First-principles data

LiAgIn2Se4 (I-4), -1% biaxial strain in the (100) plane
functional: r2SCAN
volume: 27.0 A^3/atom

Sc6NiPt3Cu6 (P-6), P = 1.5 GPa
functional: r2SCAN
volume: 16.5 A^3/atom

SrNiGe2 (Cmcm), -2.4% biaxial strain in the (010) plane
functional: PET-OMat-S (machine-learned potential)
volume: 19.6 A^3/atom

IrGe4 (P3121), -3% biaxial strain in the (0001) plane
functional: PET-OMat-S (machine-learned potential)
volume: 17.3 A^3/atom

Ag2CuIn2 (C2/m)
functional: PET-OMat-S (machine-learned potential)
volume: 19.2 A^3/atom

Sc5P4S (I4/mmm), at 9 GPa
functional: r2SCAN
volume: 17.2 A^3/atom

Zn3N2 (Fmmm), -1.2% uniaxial strain along [001]
functional: PBEsol
remark: doubtful: it relaxed to a cell whose proportions differ from the given one's by over 8%
volume: 11.5 A^3/atom

In5P4Sb (R3m)
functional: PET-OMat-S (machine-learned potential)
volume: 28.3 A^3/atom